Compound & Symmetry & Functional & Shortest bond length from Zn to its first coordination sphere [angstrom] & Longest Zn–X distance (X = first-shell neighbor) [angstrom] \\
\hline
Pb3Zn2SeTe4 & C2/m & r2SCAN & 2.571 & 2.713 \\
S1 Se1 Zn2 & No. 8 & PBEsol & 2.316 & 2.441 \\
calcium magnesium zinc arsenide CaMgZn$_4$As$_4$ & No. 10 & PBEsol & 2.478 & 2.923 \\
H4MgZnO4 & C2/m & PBE+D3(BJ) & 2.121 & 2.154 \\
Cd5 S1 Se5 Zn1 & No. 6 & PBE & 2.484 & 2.536 \\